Computed values

GaLa2Se4Y3 in No. 8
functional: N12
remark: doubtful: it includes the strain energy of another functional's geometry
enthalpy of mixing ΔH_mix from the I4/m end members La5GaSe4 and Y5GaSe4: 20.14 meV atom⁻¹

cubic potassium germanium fluoride, (110)-oriented surface, film thickness 8.7 Å
functional: hybrid DFT (HSE06)
calculated Eg (direct): 8.463 eV